{"formula": "GaAl4N2P3", "sg": "R3m", "xc": "LDA", "remark": "doubtful: it includes the strain energy of another functional's geometry", "ΔHf [eV atom⁻¹]": -0.7}
{"formula": "ZrIr₂SiGe", "sg": "#107", "xc": "vdW-DF-C09", "remark": "doubtful: it includes the strain energy of another functional's geometry", "ΔHf [eV atom⁻¹]": -0.7}
{"formula": "Ba₂PtCuSb₂", "sg": "#187", "xc": "GGA-PBEsol", "ΔHf [eV atom⁻¹]": -0.8}
{"formula": "NaCuBi₂O₂S₂", "sg": "#115", "xc": "rev-vdW-DF2", "ΔHf [eV atom⁻¹]": -0.9}
{"formula": "Nb₂Ga₃", "sg": "#63", "xc": "r²SCAN", "ΔHf [eV atom⁻¹]": -0.2}
{"formula": "Si₇C₅Ge₂", "sg": "#160", "xc": "r²SCAN+rVV10", "ΔHf [eV atom⁻¹]": 0.1}
{"formula": "Ti₂ZrS₂Se₄", "sg": "#156", "xc": "r²SCAN+D3(BJ)", "ΔHf [eV atom⁻¹]": -1.3}
{"formula": "AgGa₅", "sg": "#140", "xc": "r²SCAN", "ΔHf [eV atom⁻¹]": 0.1}
{"formula": "Co₂NiPtAl₄", "sg": "#25", "xc": "optB88-vdW", "remark": "doubtful: it includes the strain energy of another functional's geometry", "ΔHf [eV atom⁻¹]": -0.7}
{"formula": "NiCu5Sn2", "sg": "Pmm2", "xc": "mBEEF", "remark": "doubtful: it includes the strain energy of another functional's geometry", "ΔHf [eV atom⁻¹]": -0.1}
{"formula": "InGa3B3As7", "sg": "R3m", "xc": "r²SCAN", "ΔHf [eV atom⁻¹]": 0.0}
{"formula": "3R-cuprous ferrite", "observed": "formation enthalpy = -512.9 kJ/mol (298 K)", "xc": "GGA-PBEsol", "remark": "doubtful: it relaxed to a cell whose proportions differ from the given one's by over 8%", "ΔHf [eV atom⁻¹]": -1.0}
{"formula": "IrCo₃Al₄", "sg": "#123", "xc": "r²SCAN", "ΔHf [eV atom⁻¹]": -0.7}
{"formula": "Li₃AcSb₂", "sg": "#164", "xc": "GGA-PBEsol", "ΔHf [eV atom⁻¹]": -0.9}
{"formula": "Ni₂AuBi", "sg": "#216", "xc": "LDA", "ΔHf [eV atom⁻¹]": 0.3}
{"formula": "Ba₂UMnS₆", "sg": "#225", "xc": "AM05", "remark": "doubtful: it includes the strain energy of another functional's geometry", "ΔHf [eV atom⁻¹]": -1.4}
{"formula": "Mo₃Se₄Te₂", "sg": "#156", "xc": "r²SCAN", "remark": "doubtful: it includes the strain energy of another functional's geometry", "ΔHf [eV atom⁻¹]": -0.6}
{"formula": "RuCo₄Ni₃", "sg": "#12", "xc": "SevenNet-l3i5 (machine-learned potential)", "ΔHf [eV atom⁻¹]": 0.0}
{"formula": "YPtAu₄", "sg": "#216", "xc": "HSE06", "ΔHf [eV atom⁻¹]": -0.5}
{"formula": "Mg₂Hf₂Pt₄SbAs₃", "sg": "#5", "xc": "SevenNet-l3i5 (machine-learned potential)", "ΔHf [eV atom⁻¹]": -0.8}
{"formula": "Fr2KI3", "sg": "P-3m1", "case": "P3m1 order with 33% unlike pairs", "xc": "HSE06", "ΔHf [eV atom⁻¹]": -1.7}
{"formula": "Sr₂Mn₂CP₂", "sg": "#12", "xc": "MS-B86bl", "remark": "doubtful: it includes the strain energy of another functional's geometry", "ΔHf [eV atom⁻¹]": -0.5}
{"formula": "ZrGe₂ (zirconium digermanide)", "sg": "#129", "xc": "PET-OMAD-S (machine-learned potential)", "ΔHf [eV atom⁻¹]": -0.5}
{"formula": "Nb2MoRu", "sg": "Fm-3m", "xc": "PET-OMat-S (machine-learned potential)", "ΔHf [eV atom⁻¹]": -0.2}